WC gives FeNb2TaZr2 [C2/m] a calculated band gap of 0.00 eV.

PBEsol predicts that a (100) film of ZnCoIr2 (approx. thickness 9 Å, Ni instead of the outermost Co) has a DOS within ~0.2 eV of E_F of 1.059 states/eV per atom, a spin polarization near the Fermi level of -12.81 % and a maximum atom-resolved spin moment of 0.847 μB.

HSE06 predicts that Ti2ZrHfC2N2 [C2/m] (remark: doubtful: it includes the strain energy of another functional's geometry) has a mixing energy relative to HfTi3C2N2 and HfZr3C2N2 in the R-3m structure of 44.45 meV atom⁻¹.

r2SCAN gives a niobium dopant on a tantalum site in TaYGe [I4/mmm] (1 out of 10) a substitutional energy of -0.18 eV.